Computed values

[MACE-MPA-0 (machine-learned potential)] ScLi₂AsS₄ [C2/m]: cell volume per atom = 18.1 Å3/atom